CuAlInO₄ [R3m, rhombohedral]
functional: PBE
remark: without LO-TO splitting
maximum zone-center phonon frequency (no LO-TO splitting): 666 1/cm

SnPbGe2 [P-4m2]
functional: MACE-MPA-0 (machine-learned potential)
elastic stiffness constant C44: 19.22 GPa

SnGe₄Si [Imm2, orthorhombic], -2% biaxial strain in the (001) plane
functional: PBE
mean in-plane stress σ∥ (positive = tensile): -2.230 GPa

ZrSnO4 [P2/c]
functional: PBE
volume per atom: 14.5 A^3/atom